{"formula": "Ti2NiAl3", "sg": "P63/mmc", "xc": "r2SCAN", "formation energy [eV/atom]": -0.54}
{"formula": "Pd2AuBi", "sg": "P4/mmm", "case": "(1 0 0)-oriented surface", "xc": "r²SCAN+rVV10", "E_surf [J m⁻²]": 1.01}
{"formula": "LaIr3Ge2", "sg": "P6/mmm", "xc": "r²SCAN+rVV10", "bulk modulus B [GPa]": 201}
{"formula": "Sr4BiAsO", "sg": "I4mm", "xc": "r²SCAN+rVV10", "magnetic moment [μB/atom]": 0.00}
{"formula": "KSO2Br", "sg": "Pmmn", "case": "(1 0 0)-oriented surface", "xc": "r²SCAN+rVV10", "E_surf [J m⁻²]": 0.15}
{"formula": "Pr2Rh3Ge", "sg": "R-3m", "case": "(11-26)-oriented surface", "xc": "r2SCAN", "work function φ [eV]": 3.21}
{"formula": "CdZnSi2P4", "sg": "I-4", "xc": "r²SCAN+rVV10", "formation energy [eV/atom]": -0.32}
{"formula": "HfGe15Te8Se8", "sg": "P1", "case": "(0 1 -1)-oriented surface", "xc": "r2SCAN", "E_surf [J m⁻²]": 0.14}